Simulation summary

NiAl5 in P4/mmm / SevenNet-l3i5 (machine-learned potential) / lowest optical phonon at the zone centre (negative if imaginary): 62.87 cm⁻¹
Nb2TiC3 in P-3m1, fixed Hf2TiC3 cell / DFT-PBEsol / mean distance to the nearest neighbour: 2.250 Å / mean distance from the Nb site to its 6 nearest neighbours: 2.263 Å